DFT results

compound & case & functional & remark & result \\
\hline
clean Si(001)-2x1, As top layer & neutral Te atom on Si's site, in-plane supercell area 2.36 nm² & r2SCAN+rVV10 & - & average bond distance ⟨r⟩ to the surrounding host atoms for Te in the second atomic plane 2.78 Å; mean Te–host bond length at a layer-3 site between the dimer rows 2.72 Å; ⟨d(Te–host)⟩, layer 4, under a dimer row 2.63 Å; mean distance from tellurium in the sixth atomic layer to its bonded host neighbours 2.67 Å; mean Te–host bond length in the ninth atomic layer 2.67 Å \\
clean Si(001)-2×1, with its top layer of Ge & neutral Te atom on Si's site, 2.36 nm² cell & r2SCAN+rVV10 & includes a rearrangement of the surface & mean Te–host bond length in the third atomic layer (under a dimer row) 2.60 Å; ⟨d(Te–host)⟩, layer 4, under a dimer row 2.73 Å \\
clean GaAs (111)B substrate with the (2×2) surface structure & neutral Te atom on As's site, in-plane supercell area 1.66 nm² & r2SCAN+rVV10 & the dopant has lost some of that site's bonds & mean length of the Te atom's bonds to the host (in the top atomic layer (a site that bears an adatom)) 2.67 Å \\